DFT results

* Sr₂ZnBi₂ [Cmc2₁, #36]: r2SCAN+rVV10 modulus of rigidity 19.0 GPa, modulus of elasticity 48.0 GPa, Poisson ratio 0.26, density ρ 6.57 g/cm3, bulk modulus −V(∂P/∂V) 30.8 GPa, universal anisotropy index (5G_V/GR + KV/KR − 6) 1.4
* Na₅FeO₄ [Pbca, #61]: r2SCAN+U me* 0.50 m_e
* Ir₂CoSi [Cmcm, #63], Mössbauer hyperfine parameters of 193Ir: r2SCAN isomer shift at Ir nuclei with respect to a metallic Ir absorber -0.42 mm/s
* SrAu4Sn [C2/m]: r2SCAN absorption cross section per unit volume of a small sphere in water from 400 to 700 nm 25 μm²/μm³, absorption cross section per unit volume of a small sphere in water from 700 to 1350 nm 4.3 μm²/μm³
* Ba2ZnAlF9 [Pnma]: r2SCAN hole effective mass along b 3.7 m_e, hole effective mass along a 43 m_e
* KLi₆IrO₆ [R3̄m, #166]: r2SCAN me* 18.00 m_e
* Sc₂As [P6̄2m, #189]: r2SCAN computed bandgap energy 0.0 eV
* NaMgNpBr6 [P-31c]: r2SCAN+U mean atoms-in-molecules (AIM) charge on Na 0.89 e, mean atoms-in-molecules (AIM) charge on Mg 1.72 e, mean atoms-in-molecules (AIM) charge on Np 2.01 e, mean atoms-in-molecules (AIM) charge on Br -0.77 e
* AgBiCr₄O₁₄ [I4, #79]: r2SCAN effective hole mass along the crystallographic c axis 40 m_e
* ThRu₂P₂ [Pnma, #62]: r2SCAN V/N 16 Å^3/atom
* YFe₂GeSi [I4mm, #107]: r2SCAN mean combined spin moment of each Fe atom and the polarization it induces 2.56 Bohr magnetons
* AcAg(SeO4)2 [P-1]: r2SCAN Ag 4d orbital occupancy per atom 9.9, occupied Ag 4d band center relative to the valence band maximum -0.61 eV, Ac 6d orbital occupancy per atom 1.0, occupied Ac 6d band center relative to the valence band maximum -4.22 eV, Ac 5f orbital occupancy per atom 0.4, occupied Ac 5f band center relative to the valence band maximum -3.63 eV